Simulation summary

Formula & Space group & Case & Functional & Remark & Energy of formation [eV] \\
\hline
Ge$_2$N$_2$O & Cmc2$_1$, orthorhombic & neutral O monovacancy, 30-atom cell, from the pure elements & GGA-PBEsol & - & 3.27 \\
MgLiN & Imm2, orthorhombic & neutral Li interstitial, under -2.4% of biaxial strain in the (110) plane, 24-atom cell, from the pure elements & GGA-PBE & - & 3.24 \\
TaW$_2$MoSi$_8$ & P2/m, monoclinic & neutral interstitial B atom, 24-atom cell, from the pure elements & LAK & doubtful: it includes the strain energy of another functional's geometry & 1.54 \\
TiW2HfSi4 & Pmm2 & neutral Ti-on-W antisite (site 1 of 2), 32-atom cell, from the pure elements & revPBE & doubtful: it includes the strain energy of another functional's geometry & -0.84 \\
ordered Cd$_{0.5}$Zn$_{0.5}$Te & P$\bar{4}$m2, tetragonal & neutral Cd monovacancy, 32-atom cell, from the pure elements & SevenNet-0+D3(BJ) (machine-learned potential) & - & 1.37 \\
AlSb & P3m1 & neutral H interstitial, under +0.8% of biaxial strain in the (0001) plane, 36-atom cell, Al-rich & GGA-PBEsol & doubtful & 1.15 \\
Pt$_3$Te$_5$Se & R3, rhombohedral & neutral antisite Pt on the Te sublattice (site 1 of 3), 36-atom cell, from the pure elements & MACE-MPA-0 (machine-learned potential) & - & 1.57 \\
ordered ZnS$_{0.5}$Se$_{0.5}$ & P3m1, trigonal & neutral interstitial Cu atom, under +1% of biaxial strain in the (0001) plane, 36-atom cell, from the pure elements & GGA-PBE & doubtful & 2.48 \\
Hf2CN & R-3m & neutral C-on-N antisite, 28-atom cell, from the pure elements & MACE-MPA-0 (machine-learned potential) & - & 1.48 \\
GeBiSb$_3$Se$_7$ & P3m1, trigonal & neutral antisite Se on the Sb sublattice (site 3 of 3), 36-atom cell, from the pure elements & DFT-LDA & doubtful: it includes the strain energy of another functional's geometry & 1.69 \\
LiBC$_5$ & Amm2, orthorhombic & neutral C monovacancy (site 3 of 3), 28-atom cell, from the pure elements & PET-OMat-S (machine-learned potential) & - & 5.15 \\
Nb3S4 & P63/m & neutral Nb vacancy, 28-atom cell, S-rich & GGA-PBEsol & - & -0.42 \\
rock-salt titanium mononitride & Fm$\bar{3}$m, cubic & neutral Ti monovacancy, 32-atom cell, N-rich & PET-OMat-S (machine-learned potential) & - & -0.21 \\
Cu$_2$InGaO$_4$ & Pmma, orthorhombic & neutral In monovacancy, 32-atom cell, from the pure elements & SevenNet-l3i5+D3(BJ) (machine-learned potential) & - & 5.63 \\
copper(II) oxide & P4$_2$/mmc, tetragonal & neutral interstitial H atom, 32-atom cell, O-rich & MACE-MPA-0 (machine-learned potential) & - & 0.03 \\
WSeTe & P-6m2 & neutral Se-on-W antisite (next to 6 Se), 24-atom cell, from the pure elements & DFT-LDA & doubtful: it includes the strain energy of another functional's geometry & 3.99 \\